First-principles data

| Compound | Symmetry | Case | Method | Remark | Result |
|---|---|---|---|---|---|
| K2NaCoN6O12 | Fm-3, No. 202 | V_K[0] center, 44-atom supercell | DFT-PBEsol | - | net spin moment of the cell 1 μB; largest spin moment on one atom 0.028 μB |
| RbKC2 | Pnma | - | HISS | - | calculated band gap 5.6 eV |
| CaMg5Pt6 | Cmmm | Pb substituting for Mg (site 2 of 3), 1 in 15 | DFT-HSE06 | doubtful: it includes the strain energy of another functional's geometry | substitution energy 1.4 eV |
| B2 NiMn | - | Cd_Mn center, substitution level 1/16 | DFT-r2SCAN | - | substitution energy 1.0 eV |